At the r2SCAN+rVV10 level, tetragonal Hf₄WC₄N (I4/m, #87) shows a heat of formation of -1.0 eV per atom. At the r²SCAN level, trigonal Sm₆Ge₂RuS₁₄ (P3, #143) shows a calculated density of 5.26 g cm⁻³ and a decomposition energy (negative if stable) of 13 meV/atom. At the r²SCAN level, the (101̄) face of monoclinic ZrAs₂O₇ (zirconium pyroarsenate) (P2₁, #4) shows an ionization energy of 8.8 eV. At the r2SCAN+U+rVV10 level, monoclinic VWO₅ (C2/m, #12) shows a calculated density of 5.88 g cm⁻³ and a decomposition energy (negative if stable) of 54 meV/atom.